Calculated properties

compound  case  functional  remark  result
carbon on oxygen's site with extra hydrogen near the interface of amorphous SiO$_2$ on amorphous InGaZnO$_4$, model 2  at a depth of 3.4 Å in amorphous InGaZnO$_4$ from interface 2  HSE06  one site in one model; one charge is only metastable; the glass itself may hold the carrier; the passivant doesn't stay bonded at the defect; includes a wider rearrangement of the stack; an unsure charge correction; its depth differs with its charge; this method missed its lab check  trap energy E$_T$ − E$_V$ for the +5/+3 transition, with respect to the a-InGaZnO$_4$ valence band 2.96 eV
interstitial O near the a-Al$_2$O$_3$/a-InGaZnO$_4$ interface  distance to interface 2 = 0.9 Å, in a-Al$_2$O$_3$, CN(O) = 2 at q = +2, CN(Al) = 3 at q = -2  r2SCAN  one site in one model; a metastable level in HSE06; not converged with the cell's size; the same calculation in HSE06 missed its lab check  trap energy E$_T$ − E$_V$ for the 0/-1 transition, with respect to the a-InGaZnO$_4$ valence band 1.42 eV